Simulation summary

Formula & Symmetry & Method & Remark & Energy relative to the composition-weighted average of HgSnAs$_2$ and HgSnBi$_2$ in their I$\bar{4}$2d forms [meV atom⁻¹] \\
\hline
HgSnBiAs & I212121 & optB86b-vdW & doubtful: it includes the strain energy of another functional's geometry & 23.80 \\